DFT results

LaZn5 (P6/mmm), (21-32) surface by r2SCAN => vacuum work function 3.7 eV
Zr2PbO2(1 0 2) slab (I4/mmm) by r2SCAN => vacuum work function 3.5 eV